Computed values

| formula | space group | case | theory | remark | result |
|---|---|---|---|---|---|
| Ca2MgNi2 | P4/mbm | neutral Ni-site vacancy, periodic cell with 30 atoms | r2SCAN+rVV10 | - | density of states within about 0.4 eV of the Fermi level 0.616 states/eV per atom |
| LuCuZnAs2 | P3m1 | neutral Cu self-interstitial, periodic cell with 30 atoms | r2SCAN meta-GGA | - | density of states within about 0.4 eV of the Fermi level 0.160 states/eV per atom |
| ordered Mg0.5Zn0.5Rh | P4/mmm | neutral Mg antisite on the Zn site, periodic cell with 32 atoms | r2SCAN+SOC | - | density of states within about 0.4 eV of the Fermi level 0.724 states/eV per atom |
| Chevrel-phase Mo6BiSe8 | - | neutral Mo-site vacancy, periodic cell with 30 atoms | DFT (PBEsol) | - | density of states within about 0.4 eV of the Fermi level 0.439 states/eV per atom |
| TaNbVN3 | P3m1 | C substituting for N (next to 3 Nb and 3 Ta), 16.7% C | DFT (PBEsol) | - | density of states within about 0.4 eV of the Fermi level 0.325 states/eV per atom |
| RuCo2NiAl4 | P4/mmm | neutral interstitial N, periodic cell with 32 atoms | DFT-LDA | - | density of states within about 0.4 eV of the Fermi level 0.456 states/eV per atom |
| Zr3InN2 | P63/mmc | - | DFT-LDA | - | density of states within about 0.4 eV of the Fermi level 0.500 states/eV per atom |
| Yb4Os7Ge6 | Im-3m | La substituting for Yb, 1 in 8 | r2SCAN+SOC | - | density of states within about 0.4 eV of the Fermi level 1.925 states/eV per atom |
| Ni2Fe2CoPd2 | Pm | - | HSE06 hybrid DFT | - | density of states within about 0.4 eV of the Fermi level 0.395 states/eV per atom; spin polarisation near the Fermi level -44.51 %; largest spin moment on one atom 3.323 μB |
| BaTa3NbO6 | Pmmm | - | DFT (PBEsol) | - | density of states within about 0.4 eV of the Fermi level 0.223 states/eV per atom; energy of mixing from BaNb4O6 and BaTa4O6 in the P4/mmm structure -4.226 meV/atom |
| Ti8O15 | P-1 | F on the O site (site 14 of 15), 1/30 substitution | DFT (PBEsol) | - | density of states within about 0.4 eV of the Fermi level 0.532 states/eV per atom; spin polarisation near the Fermi level 10.98 %; net spin moment of the cell 1.566 μB; largest spin moment on one atom 0.203 μB |
| ordered Zr0.75Ti0.25Rh | P4/mmm | Na on the Zr site (12-fold site), 1/12 substitution | r2SCAN+SOC | - | density of states within about 0.4 eV of the Fermi level 0.875 states/eV per atom |
| Hf3NiSi3 | C2/m | Fe substituting for Ni, 1 in 6 | HSEsol | - | density of states within about 0.4 eV of the Fermi level 0.323 states/eV per atom |
| TaNbN2 | P3m1 | - | optB88-vdW | - | density of states within about 0.4 eV of the Fermi level 0.200 states/eV per atom |
| NiZnAl4 | Fddd | Fe on the Al site, 1/16 substitution | DFT (PBEsol) | - | density of states within about 0.4 eV of the Fermi level 0.393 states/eV per atom; spin polarisation near the Fermi level -12.24 %; net spin moment of the cell 2.54 μB; largest spin moment on one atom 2.522 μB |
| HfSnTe4 | P3m1 | Pb on the Sn site, 1/4 substitution | DFT-LDA | - | density of states within about 0.4 eV of the Fermi level 0.438 states/eV per atom |
| RhCo2NiAl4 | R-3m | - | DFT (PBEsol) | - | density of states within about 0.4 eV of the Fermi level 0.498 states/eV per atom; spin polarisation near the Fermi level 6.08 %; shear modulus (Hill average) 84.96 GPa; Young's modulus (Hill average) 221.5 GPa; elastic constant C11 336.3 GPa; elastic constant C12 126.5 GPa |
| AmSb (americium monoantimonide) | R-3m | La on the Am site, 1/14 substitution | r2SCAN meta-GGA | - | density of states within about 0.4 eV of the Fermi level 1.765 states/eV per atom; spin polarisation near the Fermi level 7.60 %; net spin moment of the cell 6.247 μB; largest spin moment on one atom 6.507 μB |
| Ta5Al3 | Cmmm | Si on the Al site (next to 4 Al and 8 Ta), 1/12 substitution | r2SCAN meta-GGA | - | density of states within about 0.4 eV of the Fermi level 0.517 states/eV per atom |
| RuTlTeO6 | P312 | neutral O interstitial, 27-atom cell | DFT (PBEsol) | - | density of states within about 0.4 eV of the Fermi level 0.376 states/eV per atom; spin polarisation near the Fermi level -4.23 %; net spin moment of the cell 3.133 μB; largest spin moment on one atom 0.964 μB |
| ScRhCoIn | F-43m | Ag on the In site, 1/8 substitution | MS-PBEl | - | density of states within about 0.4 eV of the Fermi level 0.361 states/eV per atom |
| Fe2CoPt3 | P4/mmm | - | DFT-LDA | - | density of states within about 0.4 eV of the Fermi level 1.073 states/eV per atom; spin polarisation near the Fermi level -38.26 %; largest spin moment on one atom 2.762 μB |
| Ag6SnSb | P4/mmm | Cd substituting for Sn, 1 in 4 | HSE06 hybrid DFT | doubtful | density of states within about 0.4 eV of the Fermi level 0.262 states/eV per atom |
| La2VRh3As4 | P-4m2 | - | DFT (PBEsol) | - | density of states within about 0.4 eV of the Fermi level 0.558 states/eV per atom; spin polarisation near the Fermi level 15.02 %; largest spin moment on one atom 1.526 μB |
| Hf2Al2Si2C5 | R3m | - | DFT-LDA | - | density of states within about 0.4 eV of the Fermi level 0.156 states/eV per atom |
| CrIr4Ru | Amm2 | - | v2-sregTM | - | density of states within about 0.4 eV of the Fermi level 0.858 states/eV per atom |
| alpha′-Ag3In | Pm-3m | Ni on the Ag site, 16.7% Ni-doped | TM | - | density of states within about 0.4 eV of the Fermi level 0.398 states/eV per atom |
| HfZrO | P2/m | - | LAK | - | density of states within about 0.4 eV of the Fermi level 0.246 states/eV per atom |
| CaPtGe | P21/c | - | HSE06 hybrid DFT | - | density of states within about 0.4 eV of the Fermi level 0.200 states/eV per atom |
| Sc2ZrAl6 | P6/mmm | neutral Al antisite on the Sc site, periodic cell with 54 atoms | r2SCAN+D3(BJ) | - | density of states within about 0.4 eV of the Fermi level 0.347 states/eV per atom |
| CoIn | P6/mmm | - | SOGGA | - | density of states within about 0.4 eV of the Fermi level 1.107 states/eV per atom; spin polarisation near the Fermi level -59.66 %; largest spin moment on one atom 0.927 μB |
| YZrAs | I4/mmm | neutral Y self-interstitial, periodic cell with 30 atoms | HISS | - | density of states within about 0.4 eV of the Fermi level 0.551 states/eV per atom |